{"compound": "cubic yttrium(III) oxide", "space_group": "Ia-3", "system": "Zn-on-Y substitution, charge -2, spin 1/2, on the Y site with 6 O at a mean 2.28 Å, about C1 symmetry, nucleus: Y with 6 O at 2.29 to 2.32 Å, 3.12 Å from the atom with the most spin", "method": "HSE06", "remark": "this charge is never the stable one; the isotropic part lacks core polarization", "⁸⁹Y isotropic hyperfine coupling constant [MHz]": -26.3, "Y-89 axial HFCC b (A∥ = a_iso + 2b) [MHz]": -1.55}